DFT results

formula; space group; case; method; remark; surface energy per unit area [J/m2]
chromium gallium carbide MAX phase(0001) surface; -; -; DFT-PBEsol; -; 2.51
α-PtNa₂O₃(11-3) surface; -; -; DFT-r2SCAN; may be polar; 1.47
Ga₅Ta₆(0001) surface; P6₃/mmc; -; DFT-r2SCAN; -; 2.23
CaZrO3; R3c; (11-20) surface; DFT-r2SCAN; -; 1.37
SnSc₂C(20-21) surface; P6₃/mmc; -; DFT-r2SCAN; -; 1.28
MoSc₃O₆(11-20) surface; R-3; -; DFT-r2SCAN; -; 1.51
Nb₂Hf₂C₃(201) surface; C2/m; -; DFT-PBEsol; -; 2.61
Ru₄CeSb₁₂(110) surface; Im-3; -; DFT-PBEsol; -; 1.46
Heusler InZrAu₂(110) surface; Fm-3m; -; r2SCAN+rVV10; -; 1.41
Pt₂FeTa(001) surface; I4/mmm; -; DFT-r2SCAN; -; 2.60
Au₆MgSc₅(100) surface; Immm; -; r2SCAN+rVV10; -; 1.38
Ca₂K₃Cl₇(100) surface; I4/mmm; -; r2SCAN+rVV10; -; 0.25
Ni₄La₂GeSb₃(100) surface; P4mm; no spin; DFT-r2SCAN; -; 0.87
Cd₅Se₄S(11-21) surface; P3m1; -; r2SCAN+rVV10; -; 0.51
Ga2SnS; I-42d; (110) surface; DFT-r2SCAN; -; 0.49
Ga₃Na₃Te₂O₁₂(110) surface; Ia-3d; -; DFT-r2SCAN; perhaps lowered by a distortion; 1.58